First-principles data

With the study of a defect (r2SCAN+rVV10, along one configuration coordinate), we obtain for S-site P in ZnBe2S3 (Cmc2_1) a room-temperature linewidth of the acceptor emission band of 0.46 eV and a Huang-Rhys factor of the defect of 9.2.